Calculated properties

Compound  Case  Method  Remark  Result
thermal ALD of NiSi on Ni/Si-terminated NiSi(111) from Ni(dmap)2, then SiH4, then H2  doses: 10 Pa for 2 s then 100 Pa for 10 s then 100 Pa for 10 s, with 5 s purges, dmap: 1-dimethylamino-2-propoxide  a mean-field microkinetic model on rev-vdW-DF2 (worse than guessing on published processes)  this model missed its lab check; the precursor already loosens a ligand as it lands; the model has no sink for the precursor's carbon, so any that stays limits growth; saturation is unsure, as dense layers rebuild the surface; no growth of NiSi, with solid SiO2 favoured; that may be false, as this functional puts deposition too far uphill  net areal density of Ni atoms added per cycle at 100 °C 0.00 atoms/nm²; net areal density of Si atoms added per cycle at 100 °C 0.00 atoms/nm²
thermal ALD of Ni2Si on Ni-terminated δ-Ni2Si(100) (axes b < a < c) from Ni(CH2CHCH2)2, then SiH3CH3  doses: 10 Pa for 2 s then 100 Pa for 10 s, with 5 s purges  a mean-field microkinetic model on rev-vdW-DF2 (worse than guessing on published processes)  this model missed its lab check; growth from the precursor alone may be false; the precursor already loosens a ligand as it lands; the model has no sink for the precursor's carbon, so any that stays limits growth; saturation is unsure, as dense layers rebuild the surface; unlimited, CVD-like growth from an endless supply of gas, off the film's composition, with solid C favoured  net areal density of Ni atoms added per cycle at 300 °C 630 atoms/nm²; net areal density of Si atoms added per cycle at 300 °C 1200 atoms/nm²; net areal density of Ni atoms added per cycle at 400 °C 95000 atoms/nm²; net areal density of Si atoms added per cycle at 400 °C 190000 atoms/nm²